MACE-MPA-0+D3(BJ) (machine-learned potential) gives the (112̄0) face of wurtzite aluminum monophosphide in No. 186 (3.9 Å film) a surface energy of 1.0 J/m^2.

PBE predicts that the (010) face of cotunnite-type barium dihydride (8.2 Å film) (remark: doubtful: it includes the strain energy of another functional's geometry) has a surface energy of 0.4 J/m^2.

PBEsol gives the (100) face of NiCoCaP₂ in No. 119 (7.7 Å film) a surface energy of 1.4 J/m^2.

PBEsol gives the (001) face of TaCuS₃ in No. 62 (5.8 Å film) a surface energy of 0.2 J/m^2.